DFT results

Compound	Space group	System	Method	Calculated band gap [eV]
TlCsF2	C2/m	-	HSE12s	4.80
(100) CdLiCsTe2 surface	I-4m2	4.6 Å thin film	hybrid DFT (HSE06)	2.81
AlZn2AgLa4	R-3m	-	DFT (r2SCAN)	0.00
Co5Ga4Al	P4/mmm	(110) surface, 4.0 Å film	HSEsol	0.00
(11-20) ordered Sn0.5Si1.5GeC surface	P3m1	5.4 Å thin film	DFT-PBEsol	0.00
(100) Cu2La4O surface	I4/mmm	4.9 Å thin film	HISS	0.00
(100) AlAu2Ba6 surface	Fmmm	5.7 Å thin film	HISS	0.00
Ga5InSe5S	Cm	-	HSE06+D3	1.86
Pt5Pd4	Immm	(001) surface, 17.5 Å film	DFT (r2SCAN)	0.00
MnCo3B2	Fmm2	(110) surface, 3.6 Å film	hybrid DFT (HSE06)	0.00
(100) SiS2 surface	Pna21	11.7 Å thin film	GW (G₀W₀@r2SCAN)	3.31
(100) PtCo3 surface	I4/mmm	3.6 Å thin film	hybrid DFT (HSE06)	0.00